Calculated properties

Compound & Symmetry & System & Method & Remark & Surface energy [J m⁻²] \\
\hline
ThPt2 & I4/mmm & (100) surface, 8.3 Å film & PET-OMat-S (machine-learned potential) & - & 1.40 \\
Sn2HgBi2 & P-1 & (001) surface, 11.5 Å film & MACE-MPA-0 (machine-learned potential) & - & 0.32 \\
WPt$_{3}$Cu$_{2}$ & P4/mmm & (110) face, film 7.8 angstroms in thickness & EAM (force field) & - & 2.33 \\
Nb$_{2}$VMo & F$\bar{4}$3m & (110) face, film 4.5 angstroms in thickness & PET-OMat-S (machine-learned potential) & - & 2.11 \\
Nb$_{3}$Au & P4/mmm & (110) face, film 11.9 angstroms in thickness & HISS & doubtful: it includes the strain energy of another functional's geometry & 2.16 \\
K2PdNiH6 & P-3m1 & (11-20) surface, 8.4 Å film & PET-OMat-S (machine-learned potential) & - & 0.30 \\
Ba$_{2}$Se$_{3}$ & P$\bar{1}$ & (001) face, film 6.5 angstroms in thickness & LDA & doubtful: it includes the strain energy of another functional's geometry & 0.34 \\
MgMnF$_{4}$ & C2/c & (001) face, film 3.6 angstroms in thickness & r2SCAN+rVV10 & doubtful: it includes the strain energy of another functional's geometry & 0.68 \\
ordered In$_{0.6}$Al$_{0.4}$P$_{0.2}$Sb$_{0.8}$ & R3m & (11$\bar{2}$0) face, film 6.6 angstroms in thickness & r2SCAN & - & 0.54 \\
MgNb$_{2}$Rh$_{3}$ & P4/mmm & (110) face, film 4.1 angstroms in thickness & BEEF-vdW & doubtful: it includes the strain energy of another functional's geometry & 1.93 \\
Sr2Pt2Al3 & C2/m & (100) surface, 9.7 Å film & SOGGA & doubtful: it includes the strain energy of another functional's geometry & 1.17 \\
Hf$_{5}$Ru$_{4}$Zn & P4/mmm & (101) face, film 12.6 angstroms in thickness & HSEsol & doubtful: it includes the strain energy of another functional's geometry & 3.00 \\
Ba$_{2}$Pt$_{6}$AlP & R$\bar{3}$m & (11$\bar{2}$0) face, film 9.8 angstroms in thickness & HSE06 & doubtful: it includes the strain energy of another functional's geometry & 1.07 \\
Cu2CdSiS3Se & Cm & (010) surface, 7.7 Å film & PBEsol & - & 0.58 \\
monoclinic Sr₂AuN (strontium gold nitride) & P2₁/m & (010) face, thickness t = 7.8 Å & PBEsol & - & 0.53 \\
ScTe & P4/nmm & (110) face, film 11.3 angstroms in thickness & PET-OMAD-S (machine-learned potential) & - & 0.39 \\
AgTlS & Pnma & (010) face, film 6.5 angstroms in thickness & MS0 & doubtful: it includes the strain energy of another functional's geometry & 0.24 \\
Cs$_{2}$KIrF$_{6}$ & Fm$\bar{3}$m & (110) face, film 6.4 angstroms in thickness & r2SCAN & - & 0.38 \\
Ag$_{3}$BrI$_{2}$ & Imm2 & (010) face, film 13.5 angstroms in thickness & LDA & doubtful: it includes the strain energy of another functional's geometry & 0.13 \\
CaPdSeO$_{6}$ & P312 & (11$\bar{2}$0) face, film 10.0 angstroms in thickness & HSE06 & - & 1.34 \\
Ni2CuSb & Fm-3m & (110) surface, 8.3 Å film & SevenNet-l3i5 (machine-learned potential) & - & 0.76 \\
SrAg$_{2}$AlSe$_{4}$ & I222 & (001) face, film 11.7 angstroms in thickness & SG4 & doubtful: it includes the strain energy of another functional's geometry & 0.36 \\
Pb$_{2}$CdTe$_{3}$ & P$\bar{3}$m1 & (10$\bar{1}$0) face, film 11.6 angstroms in thickness & PBEsol & - & 0.38 \\
ZrIrAs & P-62m & (10-10) surface, 17.0 Å film & PBEsol & - & 1.99 \\
Sc4PdAg3 & P4/mmm & (110) surface, 7.1 Å film & r2SCAN & - & 1.25 \\
VW & Fd$\bar{3}$m & (110) face, film 8.7 angstroms in thickness & HSE06 & doubtful: it includes the strain energy of another functional's geometry & 3.23 \\
Sc$_{5}$ZrRu$_{6}$ & Immm & (001) face, film 6.7 angstroms in thickness & r2SCAN & - & 2.14 \\
Ni2SnSb & Pmmn & (001) surface, 13.5 Å film & r2SCAN & - & 1.20 \\
Mg$_{2}$Zn$_{3}$Ga$_{4}$ & Fmmm & (110) face, film 6.6 angstroms in thickness & r2SCAN & doubtful: the cells may differ in a second way, such as a distortion that only some of them made, so their differences needn't come from the stated change & 0.74 \\
Cu2SiSeTe2 & Cmc21 & (100) surface, 12.2 Å film & LAK & doubtful: it includes the strain energy of another functional's geometry & 0.19 \\
La$_{4}$CuZn & P4/mmm & (110) face, film 5.2 angstroms in thickness & r2SCAN & - & 0.78 \\
RhPt$_{8}$Al$_{2}$ & C2/m & (001) face, film 11.8 angstroms in thickness & r2SCAN & - & 1.89 \\